Cu₆AsPS₄Se₄ (space group Amm2, no. 38) / MACE-MPA-0 (machine-learned potential) / speed of sound (shear waves, polycrystal) 2.044 km s⁻¹ / Debye temperature from elastic wave velocities 252.6 K